Crystal; Space group; Functional; Result
Mg3Ni20P6 (magnesium nickel phosphide); Fm-3m, no. 225; r2SCAN, from the Fermi surface; mean intraband plasma frequency 1.16 eV
Li2WO4; P-1; r²SCAN; energy above the convex hull of competing phases 47 meV atom⁻¹